PET-MAD-S 1.6+D3(BJ) (machine-learned potential) predicts that tetragonal KNaMg2Bi2 (P4mm) has a C44 of 9.69 GPa, a VRH Poisson's ratio of 0.261, a longitudinal sound velocity vl (polycrystalline) of 3.032 km/s, a shear sound speed (polycrystalline) of 1.725 km/s and a θD from the mean sound velocity of 183.0 K.
r2SCAN predicts that a silicon atom occupying an indium lattice site (Si_In) (site 5 of 5) in monoclinic In7GaS8 (Pm) (dopant: Si, 14.3%) (remark: doubtful) has a cell parameter a of 4.193 Å.